DFT results

OH-terminated amorphous HfO2 (6.7 OH nm⁻²), reaction O-[C5H13O2Si]* + HfCp(NMe2)3 → O-Hf(C5H5)(NMe2)2* + [C5H13O2Si]NMe2* (HfCp(NMe2)3 = (cyclopentadienyl)tris(dimethylamido)hafnium) at a full inhibitor layer of trimethoxy(propyl)silane (bound by Si(nPr)(OMe)3 + H* → SiC5H13O2* + CH4O; 2.5 per nm²), less one molecule per cell,, 1.19 nm² supercell, gas pressure 10 Pa
functional: transition-state theory on rev-vdW-DF2//r²SCAN+rVV10
remark: not checked against measurements; a by-product's leaving isn't counted; a higher saddle may lie on the way; an unconfirmed saddle; one patch of a glass that a learned potential made; other bonds change too; the product can fall back, so it assumes a further step that takes 1 s; with estimated vibrations
common logarithm of the net per-site reaction rate in s⁻¹ at 150 °C, competition from other reactions ignored: -20.9
common logarithm of the net per-site reaction rate in s⁻¹ at 250 °C, competition from other reactions ignored: -20.0
common logarithm of the net per-site reaction rate in s⁻¹ at 350 °C, competition from other reactions ignored: -19.7

methyl-terminated amorphous SiO2 with residual OH (2.8 Si-CH3 and 1.4 OH per nm²), a model of SiOCH, reaction [C2H3O2]* + Ru(C6H6)(chd) → [C2H3O2]Ru(C6H6)* + chd (Ru(C6H6)(chd) = (benzene)(1,3-cyclohexadiene)ruthenium) at a full inhibitor layer of acetic acid (bound by AcOH + OH* → C2H3O2* + H2O; 0.7 per nm²), 1.45 nm² supercell, gas pressure 10 Pa
functional: transition-state theory on ωB97M-V//r²SCAN+rVV10
remark: not checked against measurements; from a constrained structure, not a true saddle; one patch of a glass that a learned potential made; the products lie above the transition state; the separated products may be too high; the slab may have a lower form; with estimated vibrations
common logarithm of the net per-site reaction rate in s⁻¹ at 150 °C, competition from other reactions ignored: -37.2
common logarithm of the net per-site reaction rate in s⁻¹ at 250 °C, competition from other reactions ignored: -29.8
common logarithm of the net per-site reaction rate in s⁻¹ at 350 °C, competition from other reactions ignored: -24.9

bare Ru(0001), reaction Hf(NMe2)4 → Hf(NMe2)3* + NMe2* (Hf(NMe2)4 = tetrakis(dimethylamido)hafnium) at a full inhibitor layer of hexafluoroacetylacetone (enol) (bound by Hhfac → C5HO2F6* + ½ H2; 2.5 per nm²), 1.57 nm² cell, gas at 10 Pa
functional: transition-state theory on r²SCAN+rVV10
remark: not checked against measurements; an unconfirmed saddle; the inhibitors move aside, over an unknown barrier; the product can fall back, so it assumes a further step that takes 1 s; with estimated vibrations
common logarithm of the net per-site reaction rate in s⁻¹ at 150 °C, competition from other reactions ignored: -20.1
common logarithm of the net per-site reaction rate in s⁻¹ at 250 °C, competition from other reactions ignored: -19.9
common logarithm of the net per-site reaction rate in s⁻¹ at 350 °C, competition from other reactions ignored: -19.9

OH-terminated amorphous Ta2O5 (4.7 OH nm⁻²), reaction pyridine → C5H5N(H)* (in which the surface's O-H bond parts, with what it took from the surface in brackets), 1.27 nm² supercell, gas pressure 10 Pa
functional: transition-state theory on r²SCAN+rVV10
remark: this method missed its lab check on sticking probabilities; from a constrained structure, not a true saddle; one patch of a glass that a learned potential made; the product can fall back, so it assumes a further step that takes 1 s; the product isn't quite the equation's; the slab has a lower form; with estimated vibrations
common logarithm of the net per-site reaction rate in s⁻¹ at 150 °C, competition from other reactions ignored: -3.3
common logarithm of the net per-site reaction rate in s⁻¹ at 250 °C, competition from other reactions ignored: -3.1
common logarithm of the net per-site reaction rate in s⁻¹ at 350 °C, competition from other reactions ignored: -4.5
common logarithm of the net per-site reaction rate in s⁻¹ at 450 °C, competition from other reactions ignored: -5.7

hydroxylated m-ZrO2(-111) slab carrying 4.5 bridging OH per nm², reaction [C4H9O]* + Ru(tmm)(CO)3 → [C4H9O]Ru(tmm)(CO)2* + CO (Ru(tmm)(CO)3 = tricarbonyl(trimethylenemethane)ruthenium) at a full inhibitor layer of butanal (bound by butanal + H* → C4H9O*; 3.0 per nm²), less one molecule per cell,, 1.33 nm² supercell, gas pressure 10 Pa
functional: transition-state theory on ωB97M-V//r²SCAN+rVV10
remark: not checked against measurements; an unconfirmed saddle; the separated products may be too high; with estimated vibrations
common logarithm of the net per-site reaction rate in s⁻¹ at 150 °C, competition from other reactions ignored: -11.9
common logarithm of the net per-site reaction rate in s⁻¹ at 250 °C, competition from other reactions ignored: -9.9
common logarithm of the net per-site reaction rate in s⁻¹ at 350 °C, competition from other reactions ignored: -8.5

clean W(110) surface, reaction AlMe2(OiPr) → AlC4H10O* + CH3* (AlMe2(OiPr) = isopropoxodimethylaluminium) at a full inhibitor layer of butanethiol (bound by BuSH → C4H9* + S* + ½ H2; 2.7 per nm²), less one molecule per cell,, 1.48 nm² supercell, gas pressure 10 Pa
functional: transition-state theory on r²SCAN+rVV10
remark: not checked against measurements; the product can fall back, so it assumes a further step that takes 1 s; with estimated vibrations
common logarithm of the net per-site reaction rate in s⁻¹ at 150 °C, competition from other reactions ignored: 0.1
common logarithm of the net per-site reaction rate in s⁻¹ at 250 °C, competition from other reactions ignored: 0.1
common logarithm of the net per-site reaction rate in s⁻¹ at 350 °C, competition from other reactions ignored: 0.1

OH-terminated amorphous Al2O3 (7.2 OH nm⁻²), reaction O-H* + GaCl3 → O-GaCl2* + HCl at a full inhibitor layer of (dimethylamino)trimethylsilane (bound by SiMe3(NMe2) + H* → SiC3H9* + C2H7N; 2.7 per nm²), less one molecule per cell,, 1.11 nm² supercell, gas pressure 10 Pa
functional: transition-state theory on rev-vdW-DF2//r²SCAN+rVV10
remark: not checked against measurements; from a constrained structure, not a true saddle; one patch of a glass that a learned potential made; the slab has a lower form; the true top may be higher; with estimated vibrations
common logarithm of the net per-site reaction rate in s⁻¹ at 150 °C, competition from other reactions ignored: -1.6
common logarithm of the net per-site reaction rate in s⁻¹ at 250 °C, competition from other reactions ignored: 1.2
common logarithm of the net per-site reaction rate in s⁻¹ at 350 °C, competition from other reactions ignored: 2.9

clean Mo(110) surface, reaction [C4H9S]* + TaCl5 → Cl* + [C4H9S]TaCl4* at a full inhibitor layer of butanethiol (bound by BuSH → C4H9S* + ½ H2; 5.9 per nm²), less one molecule per cell,, 1.54 nm² supercell, gas pressure 10 Pa
functional: transition-state theory on rev-vdW-DF2//r²SCAN+rVV10
remark: not checked against measurements; from a constrained structure, not a true saddle; its electronic state is in doubt; other bonds change too; the adsorbed precursor is ionized, so this holds only at about one per cell; the separated products may be too high; the top may be a constrained point on the way into the layer; with estimated vibrations
common logarithm of the net per-site reaction rate in s⁻¹ at 250 °C, competition from other reactions ignored: -9.0
common logarithm of the net per-site reaction rate in s⁻¹ at 400 °C, competition from other reactions ignored: -7.1
common logarithm of the net per-site reaction rate in s⁻¹ at 550 °C, competition from other reactions ignored: -5.8

amorphous MoO3 with 4.1 OH per nm² (a model of molybdenum's native oxide), reaction [C2H3O2]* + Ru(tmm)(CO)3 → [C2H3O2]Ru(tmm)(CO)2* + CO (Ru(tmm)(CO)3 = tricarbonyl(trimethylenemethane)ruthenium) at a full inhibitor layer of acetic acid (bound by AcOH + OH* → C2H3O2* + H2O; 4.1 per nm²), 1.46 nm² cell, gas at 10 Pa
functional: transition-state theory on rev-vdW-DF2//r²SCAN+rVV10
remark: not checked against measurements; a structure isn't fully relaxed; from a constrained structure, not a true saddle; one patch of a glass that a learned potential made; the reference layer relaxed to a lower form; with estimated vibrations
common logarithm of the net per-site reaction rate in s⁻¹ at 150 °C, competition from other reactions ignored: -17.2
common logarithm of the net per-site reaction rate in s⁻¹ at 250 °C, competition from other reactions ignored: -14.1
common logarithm of the net per-site reaction rate in s⁻¹ at 350 °C, competition from other reactions ignored: -11.9

amorphous Si3N4 film surface with NH2 and NH site densities of 4.3 and 4.3 nm⁻², respectively, reaction [C4H8O]* + Mo(CO)6 → [C4H8O]Mo(CO)5* + CO at a full inhibitor layer of butanal (bound by butanal → C4H8O*; 0.9 per nm²), 1.16 nm² supercell, gas pressure 10 Pa
functional: transition-state theory on r²SCAN+rVV10
remark: not checked against measurements; a higher saddle may lie on the way; from a constrained structure, not a true saddle; its edge-sharing tetrahedra may be unusually reactive; one patch of a glass that a learned potential made; the separated products may be too high; the slab has a lower form; with estimated vibrations
common logarithm of the net per-site reaction rate in s⁻¹ at 150 °C, competition from other reactions ignored: -23.8
common logarithm of the net per-site reaction rate in s⁻¹ at 250 °C, competition from other reactions ignored: -19.3
common logarithm of the net per-site reaction rate in s⁻¹ at 350 °C, competition from other reactions ignored: -16.2

clean Cu(111) surface, reaction Ru(EtCp)2 → Ru(EtCp)* + EtCp* (Ru(EtCp)2 = bis(ethylcyclopentadienyl)ruthenium) at a full inhibitor layer of benzenethiol (bound by PhSH → C6H5S* + ½ H2; 5.4 per nm²), less one molecule per cell,, 1.48 nm² supercell, gas pressure 10 Pa
functional: transition-state theory on optB88-vdW//r²SCAN+rVV10
remark: not checked against measurements; a surface atom is drawn up, over an unknown barrier; from a constrained structure, not a true saddle; the final products' energy is unknown; with estimated vibrations
common logarithm of the net per-site reaction rate in s⁻¹ at 150 °C, competition from other reactions ignored: -33.0
common logarithm of the net per-site reaction rate in s⁻¹ at 250 °C, competition from other reactions ignored: -26.8
common logarithm of the net per-site reaction rate in s⁻¹ at 350 °C, competition from other reactions ignored: -22.6

bare TiN(100), reaction Ru(chd)(CO)3 → Ru(chd)(CO)2* + CO* (Ru(chd)(CO)3 = tricarbonyl(1,3-cyclohexadiene)ruthenium) at a full inhibitor layer of acetic acid (bound by AcOH → C2H3O2* + ½ H2; 5.6 per nm²), less one molecule per cell,, 1.78 nm² cell, gas at 10 Pa
functional: transition-state theory on r²SCAN+rVV10
remark: not checked against measurements; from a constrained structure, not a true saddle; its electronic state is in doubt; the product can fall back, so it assumes a further step that takes 1 s; with estimated vibrations
common logarithm of the net per-site reaction rate in s⁻¹ at 150 °C, competition from other reactions ignored: -12.2
common logarithm of the net per-site reaction rate in s⁻¹ at 250 °C, competition from other reactions ignored: -12.7
common logarithm of the net per-site reaction rate in s⁻¹ at 350 °C, competition from other reactions ignored: -13.1

OH-terminated amorphous TiO2 (4.1 OH nm⁻²), reaction MoCl5 → MoCl4* + Cl* (with one of the surface's O pulled off it and onto the Mo), 1.46 nm² supercell, gas pressure 10 Pa
functional: transition-state theory on HSE06-D3(BJ)//r²SCAN+rVV10
remark: r2SCAN+rVV10 missed its lab check on sticking probabilities; a higher saddle may lie on the way; includes a surface proton's move; one patch of a glass that a learned potential made; other bonds change too; the product can fall back, so it assumes a further step that takes 1 s
common logarithm of the net per-site reaction rate in s⁻¹ at 150 °C, competition from other reactions ignored: 4.2
common logarithm of the net per-site reaction rate in s⁻¹ at 250 °C, competition from other reactions ignored: 4.1
common logarithm of the net per-site reaction rate in s⁻¹ at 350 °C, competition from other reactions ignored: 4.1
common logarithm of the net per-site reaction rate in s⁻¹ at 450 °C, competition from other reactions ignored: 2.4

disordered RuO2 on Ru(0001) with an OH density of 3.8 nm⁻² (ruthenium native-oxide model), reaction O-[C4H12NSi]* + MoCl5 → O-MoCl4* + [C4H12NSi]Cl* at a full inhibitor layer of bis(dimethylamino)dimethylsilane (bound by SiMe2(NMe2)2 + H* → SiC4H12N* + C2H7N; 1.9 per nm²), less one molecule per cell,, 1.57 nm² supercell, gas pressure 10 Pa
functional: transition-state theory on rev-vdW-DF2//r²SCAN+rVV10
remark: not checked against measurements; a lower path may exist; from a constrained structure, not a true saddle; its electronic state is in doubt; one patch of a glass that a learned potential made; the final products' energy is unknown; with estimated vibrations
common logarithm of the net per-site reaction rate in s⁻¹ at 250 °C, competition from other reactions ignored: -36.1
common logarithm of the net per-site reaction rate in s⁻¹ at 400 °C, competition from other reactions ignored: -25.1
common logarithm of the net per-site reaction rate in s⁻¹ at 550 °C, competition from other reactions ignored: -18.2

clean p(2×2)-reconstructed Si(100) surface with asymmetric dimers, reaction GeH4 → GeH3* + H*, 1.18 nm² supercell, gas pressure 10 Pa
functional: transition-state theory on r²SCAN+rVV10
remark: this method missed its lab check on sticking probabilities; a lower path may exist
common logarithm of the net per-site reaction rate in s⁻¹ at 150 °C, competition from other reactions ignored: 2.8
common logarithm of the net per-site reaction rate in s⁻¹ at 250 °C, competition from other reactions ignored: 2.6
common logarithm of the net per-site reaction rate in s⁻¹ at 350 °C, competition from other reactions ignored: 2.4
common logarithm of the net per-site reaction rate in s⁻¹ at 450 °C, competition from other reactions ignored: 2.4